Computed values

## SnSSe (Cm), sheet, 1 layer
r²SCAN+D3(BJ) results
calculated smallest direct gap: 1.243 eV